KPb₂PCl₂ [P6̄m2] by r2SCAN0 -> calculated E_g 1.37 eV
TiVMoSi₆ [P2] by PBEsol -> DOS within ~0.2 eV of E_F 0.401 states/eV per atom